First-principles data

At the MS-B86bl level, TiIr (No. 63) (remark: doubtful: it includes the strain energy of another functional's geometry) shows a ΔE$_{f}$ of -0.90 eV atom⁻¹.